{"compound": "amorphous form of In2O3", "system": "O atom (bonded to 4 In; 3.94 Å from the defect) at an O vacancy (charge +2; the missing O was bonded to 4 In; nearest metals In at 2.2 Å, In at 2.4 Å, In at 2.4 Å, In at 2.7 Å and In at 4.0 Å)", "method": "r²SCAN", "remark": "not checked against measurements; a learned potential made the glass; without the cell's charged background, about 0.2 eV higher per unit of positive charge; with the core hole its sign may differ", "initial-state contribution to the O 1s binding energy shift from the average over O atoms in the defect-free film [eV]": 0.47, "O 1s BE shift (initial state only, same atom, defective minus pristine) [eV]": -0.09}
{"compound": "gaseous Sc(OMe)2", "system": "name: dimethoxoscandium", "method": "ωB97X-D3(BJ)", "scandium–oxygen distance (centre to ligand) [Å]": 1.854, "angle O-Sc-O [degrees]": 129}
{"compound": "gaseous Y(SiH3)3⁺", "system": "doublet, rearranged, cation of: tris(silyl)yttrium", "method": "ωB97X-D3(BJ)", "q_Hirshfeld(Y) [e]": 0.85, "spin population (Hirshfeld) of the yttrium atom": 0.62}
{"compound": "gas-phase dissociative ionization e⁻ + Zn(NEtMe)2 → Zn(NEtMe)⁺ + NEtMe + 2 e⁻", "method": "ωB97M-V//ωB97X-D3(BJ)", "remark": "not checked against measurements", "thermodynamic threshold (T = 0 K) [eV]": 10.23}
{"compound": "zinc-blende SiGe", "space_group": "F-43m", "system": "vacancy of Si, an ordered alloy, net spin 2 μB at charge 0 and 3 μB at charge -1, in a metastable form at charge 0", "method": "HISS", "remark": "the spin is unsure; such values missed their lab check", "relaxation energy in charge state 0, from the equilibrium geometry of charge state -1 [eV]": 0.12, "Huang–Rhys factor in charge state 0, starting from the geometry of charge state -1": 8.3, "effective phonon energy ħΩ in charge state 0, along the 0/-1 configuration coordinate [meV]": 15, "relaxation energy in charge state -1, from the equilibrium geometry of charge state 0 [eV]": 0.13, "Huang–Rhys factor in charge state -1, starting from the geometry of charge state 0": 8.5, "effective phonon energy ħΩ in charge state -1, along the 0/-1 configuration coordinate [meV]": 15}
{"compound": "monoclinic (P21/c) HfO2 with Sr on 3.12% of the cation sites and compensating vacancies on 1.56% of the O sites", "system": "clamped to the polar phase's (111) plane at +2% biaxial strain, in its own lowest orientation, one quasi-random Hf31SrO63 cell", "method": "r²SCAN+rVV10", "remark": "not checked against measurements", "pseudocubic lattice parameter, shortest axis [Å]": 4.945, "pseudocubic lattice parameter b_pc, with a_pc ≤ b_pc ≤ c_pc [Å]": 5.115, "longest pseudocubic lattice parameter [Å]": 5.308}
{"compound": "Hf0.5Zr0.5O2, tetragonal, S.G. P42/nmc, 12.5% of cation sites occupied by Ce", "system": "ε_xx = ε_yy = -2% referred to the polar phase's (111) plane, this phase's own lowest-energy orientation, one SQS realization, Hf14Zr14Ce4O64", "method": "LDA", "remark": "not checked against measurements", "pseudocubic lattice parameter, shortest axis [Å]": 5.043, "pseudocubic lattice parameter b_pc, with a_pc ≤ b_pc ≤ c_pc [Å]": 5.056, "longest pseudocubic lattice parameter [Å]": 5.125}
{"compound": "ZnTe", "system": "Sb_Te defect", "method": "DD-RSH-CAM", "remark": "not converged with the cell's size; a lower state may be missing; this method missed its lab check on levels", "emission linewidth at 300 K for electron capture by the 0 charge state [eV]": 0.27}
{"compound": "polar Pca2_1 Hf0.5Zr0.5O2(001) slab between the (110) faces of two tungsten electrodes shorted together", "system": "8 cation planes thick, ordered alloy, bcc W strained to fit the film, abrupt single-domain model, polarization counted from cubic fluorite, with 1/6 O added for each outermost cation at its top interface, at the bottom electrode", "method": "PBEsol on r²SCAN+rVV10 geometries", "remark": "the same calculation in r2SCAN+rVV10 missed its lab check; includes any change in the interface's bonding", "n-type SBH difference between polarization states (away from minus toward the electrode) [eV]": -0.25}
{"compound": "gas-phase dissociative ionization e⁻ + SnCl4(thf) → SnCl3(thf)⁺ + Cl + 2 e⁻", "system": "thf: tetrahydrofuran", "method": "B2GP-PLYP-D3(BJ)//ωB97X-D3(BJ)", "remark": "not checked against measurements", "thermodynamic threshold (T = 0 K) [eV]": 10.10}
{"compound": "reaction MoHCp(CO)* → MoH(CO)* + (Cp)* on Mo(110)", "method": "harmonic transition-state theory on rev-vdW-DF2", "remark": "this method missed its lab check on barriers; the barrier may be too low, as DFT didn't follow the whole path; a much lower path may exist", "log10 k_f(200 °C) in s⁻¹": -3.9, "log10 k_f(300 °C) in s⁻¹": -1.1, "log10 k_f(400 °C) in s⁻¹": 0.8, "log₁₀(k_−1/s⁻¹), reverse step, per site with θ = 1 for each reacting adsorbate, T = 300 °C": 0.8}
{"compound": "amorphous SiO2 with 4.1 OH per nm²", "system": "dimethylbis(methylcyclopentadienyl)hafnium adsorbed on a full inhibitor layer of (dimethylamino)trimethylsilane (bound by SiMe3(NMe2) + H* → SiC3H9* + C2H7N; 2.8 per nm²), 1.45 nm² cell", "method": "rev-vdW-DF2//r²SCAN+rVV10", "remark": "not checked against measurements; one patch of a glass that a learned potential made; the slab has a lower form", "non-dissociative adsorption energy (negative if bound) [eV]": -0.59}
{"compound": "clean p(2×2)-reconstructed Si(100) surface with asymmetric dimers", "system": "band of the C-H stretch of CH2 bonded to C and N (mixed with the symmetric C-H stretch of CH3 bonded to N; the lower in wavenumber of 2 such; 2 modes per cell) at the reacting site after the step Hf(NEtMe)4 → Hf(NEtMe)3* + NEtMe*, cell area 1.2 nm²", "method": "rev-vdW-DF2", "remark": "not checked against measurements; the product may have lower forms", "absolute IR intensity A per cell (E-field perpendicular to the surface) [km/mol]": 17}
{"compound": "gaseous Ga(tBu)3", "system": "name: tris(tert-butyl)gallium", "method": "ωB97M-V//ωB97X-D3(BJ)", "E(cation, optimized) − E(cation, neutral geometry) [eV]": -0.79}
{"compound": "perovskite compound SrZrO3", "system": "(111)-oriented film under -2% biaxial strain, space group P21/c, pseudocubic axes with a ≤ b ≤ c, single domain, 0 K, constant strain", "method": "LDA", "remark": "not checked against measurements", "⟨ε_s⟩": 29.5, "out-of-plane static κ": 32.6, "a-axis static dielectric constant": 29.8, "static permittivity in the b direction": 29.3, "c-axis static κ": 29.3}
{"compound": "Al2Cu", "space_group": "I4/mcm", "system": "Ti_Al + O_i defect complex, θ phase structure, 96-site supercell, 3.96 Å apart, sharing no host neighbours, O beside 4 Al", "method": "r²SCAN", "change in relaxation volume upon pair formation [Å^3]": -0.1, "largest shift in position of any host atom [Å]": 0.23, "net Bader charge of titanium [e]": 1.09, "closest Ti-Cu contact [Å]": 2.63, "displacement of Ti from the ideal lattice site [Å]": 0.14, "net Bader charge of oxygen [e]": -1.84}